Computed values

crystal & space group & theory & remark & E$_f$ [eV atom⁻¹] \\
\hline
V5Cr4Ni & P4/mmm & DFT-LDA & doubtful: it includes the strain energy of another functional's geometry & -0.08 \\
Rb$_4$AuBr$_2$Cl & No. 10 & DFT-LDA & - & -1.62 \\
IrPdSi$_2$ & No. 11 & r2SCAN meta-GGA & - & -0.67 \\
LaAu$_2$GaSi & No. 129 & GGA-PBEsol & - & -0.75 \\
InAu$_2$Sb & No. 166 & HSE06 hybrid DFT & doubtful: it includes the strain energy of another functional's geometry & -0.05 \\
In$_2$GaAl$_2$As$_5$ & No. 44 & HSE06 hybrid DFT & - & -0.47 \\
ZrPtSi & P-62m & N12 & doubtful: it includes the strain energy of another functional's geometry & -1.27 \\
TaNb$_5$Ru$_6$ & No. 71 & BEEF-vdW & doubtful: it includes the strain energy of another functional's geometry & -0.29 \\